We ran HSE06 hybrid DFT on BaBe2Al2HfO8 (space group P-3) and found that its mean atomic volume is 10.7 A^3/atom.
When CdNa$_{2}$O$_{2}$ (space group Cc) is calculated with r2SCAN+U, the total magnetic moment per atom is 0.00 μB/atom.
When ordered In$_{0.5}$Al$_{0.5}$Sb (space group I$\bar{4}$2d) (start: r²SCAN) is calculated with GW (G₀W₀@r2SCAN), the computed band gap E$_{g}$ is 1.42 eV.
When β-tellurium(VI) oxide is calculated with AFQMC on cohesion (against r2SCAN+rVV10), the auxiliary-field quantum Monte Carlo correction to the cohesive energy is -0.23 eV atom⁻¹.
We ran r2SCAN meta-GGA on CLi$_{2}$N$_{2}$Ta$_{2}$ (space group R$\bar{3}$m) and found that its mean atomic volume is 9.8 A^3/atom.
When Cd$_{2}$Pd$_{2}$Sr (space group I4/mmm) is calculated with r2SCAN meta-GGA, the mass density is 7.44 g/cc, the E$_{hull}$ (compound itself excluded from the hull) is 98 meV/atom, the cohesive energy E$_{c}$ is 2.87 eV atom⁻¹ and the Fermi-level density of states is 0.34 per eV per atom.
We ran r2SCAN meta-GGA on CsLi2Ga2Sn2 (space group R-3m) and found that its formation enthalpy is -0.36 eV atom⁻¹.
We ran r2SCAN+U on Li2V(PO4)F2 (space group P-1) and found that its mean atomic volume is 9.7 A^3/atom.
We ran r2SCAN meta-GGA on Co$_{2}$NiSiTa$_{2}$ (space group Cmcm) and found that its mass density is 12.47 g/cc, its E$_{hull}$ (compound itself excluded from the hull) is 27 meV/atom, its cohesive energy E$_{c}$ is 6.21 eV atom⁻¹ and its Fermi-level density of states is 0.78 per eV per atom.
When Mn3Os (space group P1) is calculated with r2SCAN meta-GGA, the site magnetic moment (max.) is 3.84 μ_B, the μ_0M_s is 0.13 T, the abs(P(E$_{F}$)) is 4 % and the E(lowest non-FM order) − E(FM) is -231 meV per magnetic atom.
When Na$_{4}$O$_{6}$ (space group I$\bar{4}$m2) is calculated with r2SCAN meta-GGA, the mean atomic volume is 13.1 A^3/atom.
When Cs$_{2}$F$_{6}$Po (space group Fm$\bar{3}$m) is calculated with DD-r2SCANH with spin-orbit coupling, the computed band gap E$_{g}$ is 7.49 eV.
Measurements on AgGaTe2 (I-42d) find a formation enthalpy of -140.2 kJ/mol, or -0.3633 eV/atom. When AgGaTe2 (space group I-42d) is calculated with HSE06 hybrid DFT, the formation enthalpy is -0.40 eV atom⁻¹.
When H$_{2}$PRb$_{2}$ (space group Cm) is calculated with r2SCAN meta-GGA, the mass density is 2.54 g/cc and the cohesive energy E$_{c}$ is 2.26 eV atom⁻¹.
When As$_{3}$Co$_{2}$Mn$_{3}$Ru (space group Amm2) is calculated with r2SCAN meta-GGA, the total magnetic moment per atom is 1.40 μB/atom.
When B$_{2}$MnW (space group Pmc2$_{1}$) is calculated with DFT (PBE), the mass density is 11.35 g/cc, the E$_{hull}$ (compound itself excluded from the hull) is 13 meV/atom, the cohesive energy E$_{c}$ is 6.62 eV atom⁻¹ and the Fermi-level density of states is 0.33 per eV per atom.
We ran G0W0 with the Wannier-Mott model (from r2SCAN) on AsBaHMg (space group Pmn2$_{1}$) and found that its lowest direct exciton energy (G0W0+BSE) is 2.95 eV.
When Cr$_{3}$O$_{8}$Tc (space group Cmmm) is calculated with r2SCAN meta-GGA, the mean atomic volume is 9.9 A^3/atom.
We ran r2SCAN+rVV10 on Br$_{7}$Mo$_{2}$Rb (space group C2) and found that its total magnetic moment per atom is 0.60 μB/atom.
We ran r2SCAN+rVV10 on Rb3AlO3 (space group C2/m) and found that its G-modulus is 16 GPa and its Young modulus is 42 GPa.
When B$_{2}$BeRe$_{4}$W$_{2}$ (space group Pbcn) is calculated with r2SCAN meta-GGA, the mean atomic volume is 11.9 A^3/atom.
When ThNiBN (space group P4/nmm) is calculated with r2SCAN meta-GGA, the formation enthalpy is -1.10 eV atom⁻¹.
When BaBr$_{3}$Cs (space group Pnma) is calculated with HSE06 hybrid DFT, the computed lowest direct bandgap is 5.60 eV.
When B$_{2}$BiLuO$_{6}$ (space group P2$_{1}$) is calculated with r2SCAN meta-GGA, the mass density is 7.00 g/cc and the cohesive energy E$_{c}$ is 6.24 eV atom⁻¹.